Computed values

amorphous Ga-Zn-O with Ga:Zn = 1:5, O atom (bonded to 1 Ga and 3 Zn; 2.82 Å from the defect) at interstitial H (charge -1; as H on metal; nearest metals Zn at 1.6 Å, Zn at 1.7 Å, Zn at 2.5 Å, Zn at 3.0 Å and Ga at 3.0 Å) | LAK on r²SCAN geometries (remark: such values missed their lab check; a learned potential made the glass; usually not the lowest form at this charge; includes a lasting rearrangement of the glass) | nuclear quadrupole coupling constant C_Q of ¹⁷O: 2.65 MHz
amorphous In-Zn-O with In:Zn = 1:5, O atom (bonded to 4 Zn; 3.91 Å from the defect) at interstitial H (charge +1; as a hydroxyl; nearest metals Zn at 2.2 Å, Zn at 2.4 Å, Zn at 2.4 Å, Zn at 2.7 Å and In at 2.7 Å) | HSE06 on r²SCAN geometries (remark: such values missed their lab check; a learned potential made the glass; includes a lasting rearrangement of the glass) | nuclear quadrupole coupling constant C_Q of ¹⁷O: 2.97 MHz
a-InGaZnO (In:Ga:Zn = 3:2:1), O atom (bonded to 2 In and 1 Ga; 3.01 Å from the defect) at an O vacancy (charge 0; the missing O was bonded to 2 In, 1 Ga and 1 Zn; nearest metals Zn at 1.5 Å, Ga at 1.7 Å, In at 2.2 Å, In at 2.7 Å and In at 3.2 Å) | LAK on r²SCAN geometries (remark: such values missed their lab check; a learned potential made the glass) | nuclear quadrupole coupling constant C_Q of ¹⁷O: 2.84 MHz
a-InGaZnO (In:Ga:Zn = 5:1:6), O atom (bonded to 4 Zn; 3.61 Å from the defect) at interstitial H (charge -1; as H on metal; nearest metals Zn at 1.7 Å, In at 1.9 Å, Zn at 2.2 Å, Zn at 3.3 Å and Zn at 3.3 Å) | HSE06 on r²SCAN geometries (remark: such values missed their lab check; a learned potential made the glass; usually not the lowest form at this charge; the sign means little, as η is near 1) | nuclear quadrupole coupling constant C_Q of ¹⁷O: 1.43 MHz
amorphous In-Zn oxide (In:Zn = 5:1), O atom (bonded to 3 In; 1.79 Å from the defect) at interstitial H (charge +1; as a hydroxyl; nearest metals Zn at 2.4 Å, In at 2.6 Å, In at 2.7 Å, In at 3.0 Å and In at 3.1 Å) | r2SCAN (remark: such values missed their lab check; a learned potential made the glass) | nuclear quadrupole coupling constant C_Q of ¹⁷O: 4.02 MHz | quadrupole asymmetry parameter η: 0.41
amorphous In-Ga oxide (In:Ga = 1:1), O atom (bonded to 2 In and 2 Ga; 2.35 Å from the defect) at an O vacancy (charge 0; the missing O was bonded to 3 In and 1 Ga; nearest metals Ga at 1.5 Å, In at 2.0 Å, In at 2.4 Å, In at 2.5 Å and Ga at 3.5 Å) | LAK on r²SCAN geometries (remark: such values missed their lab check; a learned potential made the glass) | nuclear quadrupole coupling constant C_Q of ¹⁷O: 3.26 MHz
amorphous In-Ga-Zn oxide (In:Ga:Zn = 1:2:1), O atom (of a hydroxyl; neighbours Ga at 1.85 Å (which has 4 O), Zn at 2.10 Å (4 O), Zn at 2.23 Å (3 O); H at 1.017 Å; 1.02 Å from the defect) at interstitial H (charge -1; as a hydroxyl; nearest metals Ga at 2.2 Å, Zn at 2.4 Å, Zn at 2.5 Å, Ga at 2.5 Å and Zn at 2.6 Å) | r2SCAN (remark: such values missed their lab check; a learned potential made the glass; metals trap two of the electrons, and in HSE06 such forms are almost never as stable as charge +1; includes a lasting rearrangement of the glass) | nuclear quadrupole coupling constant C_Q of ¹⁷O: 4.56 MHz | quadrupole asymmetry parameter η: 0.77
amorphous Ga-Zn-O with Ga:Zn = 2:1, O atom (bonded to 3 Ga; 3.22 Å from the defect) at interstitial H (charge -1; as a hydroxyl; nearest metals Ga at 2.3 Å, Zn at 2.5 Å, Ga at 2.7 Å, Zn at 2.8 Å and Ga at 2.9 Å) | HSE06 on r²SCAN geometries (remark: such values missed their lab check; a learned potential made the glass; metals trap two of the electrons) | nuclear quadrupole coupling constant C_Q of ¹⁷O: 5.71 MHz
a-InGaZnO (In:Ga:Zn = 2:3:1), O atom (bonded to 1 In, 1 Ga and 1 Zn; 3.64 Å from the defect) at interstitial H (charge -1; as a hydroxyl; nearest metals Ga at 2.4 Å, Ga at 2.5 Å, In at 2.6 Å, Ga at 2.8 Å and In at 3.2 Å) | HSE06 on r²SCAN geometries (remark: such values missed their lab check; a learned potential made the glass; the structure isn't a minimum in HSE06; metals trap two of the electrons, and in HSE06 such forms are almost never as stable as charge +1) | nuclear quadrupole coupling constant C_Q of ¹⁷O: 5.65 MHz
amorphous In-Ga oxide (In:Ga = 1:2), O atom (bonded to 2 In and 1 Ga; 3.80 Å from the defect) at interstitial H (charge +1; as a hydroxyl; nearest metals In at 2.5 Å, In at 2.5 Å, In at 2.7 Å, Ga at 2.7 Å and Ga at 2.7 Å) | LAK on r²SCAN geometries (remark: such values missed their lab check; a learned potential made the glass) | nuclear quadrupole coupling constant C_Q of ¹⁷O: 4.78 MHz
amorphous Ga2O3, O atom (of a hydroxyl; neighbours Ga at 1.87 Å (which has 4 O), Ga at 1.98 Å (5 O); H at 0.967 Å; 0.97 Å from the defect) at interstitial H (charge +1; as a hydroxyl; nearest metals Ga at 2.4 Å, Ga at 2.4 Å, Ga at 2.8 Å, Ga at 3.0 Å and Ga at 3.3 Å) | HSE06 on r²SCAN geometries (remark: such values missed their lab check; a learned potential made the glass) | nuclear quadrupole coupling constant C_Q of ¹⁷O: 7.45 MHz | quadrupole asymmetry parameter η: 0.71
amorphous In-Zn-O with In:Zn = 2:1, O atom (bonded to 3 In at 2.07 to 2.17 Å), pristine, quenched model 6 | r2SCAN (remark: such values missed their lab check; a learned potential made the glass) | nuclear quadrupole coupling constant C_Q of ¹⁷O: 5.73 MHz | quadrupole asymmetry parameter η: 0.69
amorphous In-Ga-O with In:Ga = 1:5, O atom (bonded to 1 In and 2 Ga; 2.43 Å from the defect) at interstitial H (charge -1; as a hydroxyl; nearest metals Ga at 2.3 Å, Ga at 2.5 Å, Ga at 2.6 Å, Ga at 2.7 Å and Ga at 2.9 Å) | r2SCAN (remark: such values missed their lab check; a learned potential made the glass; metals trap two of the electrons, and in HSE06 such forms are almost never as stable as charge +1; includes a lasting rearrangement of the glass) | nuclear quadrupole coupling constant C_Q of ¹⁷O: 4.70 MHz | quadrupole asymmetry parameter η: 0.60
a-InGaZnO (In:Ga:Zn = 5:1:3), O atom (bonded to 2 In and 1 Zn at 1.96 to 2.14 Å), pristine, quenched model 6 | r2SCAN (remark: such values missed their lab check; a learned potential made the glass) | nuclear quadrupole coupling constant C_Q of ¹⁷O: 4.02 MHz | quadrupole asymmetry parameter η: 0.32
amorphous In-Ga-Zn oxide (In:Ga:Zn = 1:4:1), O atom (bonded to 3 Ga; 2.96 Å from the defect) at an O vacancy (charge 0; the missing O was bonded to 3 Ga; nearest metals Ga at 1.4 Å, Ga at 1.7 Å, Ga at 2.4 Å, Ga at 3.5 Å and In at 3.6 Å) | r2SCAN (remark: such values missed their lab check; a learned potential made the glass) | nuclear quadrupole coupling constant C_Q of ¹⁷O: 4.98 MHz | quadrupole asymmetry parameter η: 0.28
amorphous Ga-Zn-O with Ga:Zn = 5:1, O atom (bonded to 3 Ga; 3.27 Å from the defect) at an O vacancy holding one H (charge -1; as H on metal; the missing O was bonded to 2 Ga and 1 Zn; nearest metals Ga at 1.4 Å, Ga at 1.8 Å, Zn at 2.8 Å, Ga at 3.2 Å and Ga at 3.3 Å) | r2SCAN (remark: such values missed their lab check; a learned potential made the glass; metals trap two of the electrons) | nuclear quadrupole coupling constant C_Q of ¹⁷O: 4.43 MHz | quadrupole asymmetry parameter η: 0.58
amorphous In-Ga-O with In:Ga = 2:1, O atom (bonded to 3 In and 1 Ga; 3.66 Å from the defect) at interstitial H (charge +1; as a hydroxyl; nearest metals In at 2.3 Å, In at 2.6 Å, In at 2.7 Å, In at 2.7 Å and Ga at 3.0 Å) | HSE06 on r²SCAN geometries (remark: such values missed their lab check; a learned potential made the glass; the sign means little, as η is near 1) | nuclear quadrupole coupling constant C_Q of ¹⁷O: -3.19 MHz
a-InGaZnO (In:Ga:Zn = 1:3:6), O atom (bonded to 2 In and 2 Zn; 2.88 Å from the defect) at an O vacancy holding two H (charge 0; as two H on metals; the missing O was bonded to 3 In and 1 Zn; nearest metals Zn at 2.3 Å, In at 2.3 Å, In at 2.4 Å, In at 2.5 Å and In at 3.0 Å) | LAK on r²SCAN geometries (remark: such values missed their lab check; a learned potential made the glass; the sign means little, as η is near 1) | nuclear quadrupole coupling constant C_Q of ¹⁷O: -1.94 MHz
a-InGaZnO (In:Ga:Zn = 2:1:3), O atom (bonded to 2 In and 1 Zn at 1.97 to 2.18 Å), pristine, quenched model 5 | r2SCAN (remark: such values missed their lab check; a learned potential made the glass) | nuclear quadrupole coupling constant C_Q of ¹⁷O: 3.37 MHz | quadrupole asymmetry parameter η: 0.61
a-InGaZnO (In:Ga:Zn = 1:1:2), O atom (bonded to 1 Ga and 2 Zn; 2.97 Å from the defect) at an O vacancy (charge +2; the missing O was bonded to 1 Ga and 2 Zn; nearest metals Zn at 2.4 Å, Zn at 2.5 Å, Ga at 3.0 Å, Zn at 3.1 Å and Ga at 3.3 Å) | LAK on r²SCAN geometries (remark: such values missed their lab check; a learned potential made the glass) | nuclear quadrupole coupling constant C_Q of ¹⁷O: 4.16 MHz
amorphous In-Ga-O with In:Ga = 3:1, O atom (bonded to 3 In; 2.81 Å from the defect) at interstitial H (charge +1; as a hydroxyl; nearest metals Ga at 2.4 Å, In at 2.6 Å, In at 2.7 Å, In at 2.9 Å and In at 3.1 Å) | r2SCAN (remark: such values missed their lab check; a learned potential made the glass) | nuclear quadrupole coupling constant C_Q of ¹⁷O: 4.85 MHz | quadrupole asymmetry parameter η: 0.59
amorphous Ga-Zn-O with Ga:Zn = 1:2, O atom (bonded to 4 Zn; 3.97 Å from the defect) at an O vacancy (charge 0; the missing O was bonded to 4 Zn; nearest metals Zn at 1.7 Å, Zn at 1.8 Å, Zn at 2.0 Å, Zn at 3.1 Å and Zn at 3.3 Å) | LAK on r²SCAN geometries (remark: such values missed their lab check; a learned potential made the glass) | nuclear quadrupole coupling constant C_Q of ¹⁷O: -1.85 MHz
amorphous Ga-Zn-O with Ga:Zn = 1:1, O atom (bonded to 2 Ga and 1 Zn; 2.98 Å from the defect) at an O vacancy holding one H (charge +1; as H on metal; the missing O was bonded to 1 Ga and 2 Zn; nearest metals Zn at 1.6 Å, Zn at 1.9 Å, Ga at 2.8 Å, Ga at 3.2 Å and Ga at 3.4 Å) | LAK on r²SCAN geometries (remark: such values missed their lab check; a learned potential made the glass; includes a lasting rearrangement of the glass) | nuclear quadrupole coupling constant C_Q of ¹⁷O: -3.73 MHz
amorphous In-Zn-O with In:Zn = 1:3, O atom (bonded to 2 In and 2 Zn; 3.67 Å from the defect) at interstitial H (charge -1; as H on metal; nearest metals Zn at 1.7 Å, Zn at 1.8 Å, Zn at 2.4 Å, Zn at 3.0 Å and Zn at 3.3 Å) | HSE06 on r²SCAN geometries (remark: such values missed their lab check; a learned potential made the glass; it may ionize in a larger cell; usually not the lowest form at this charge) | nuclear quadrupole coupling constant C_Q of ¹⁷O: 2.70 MHz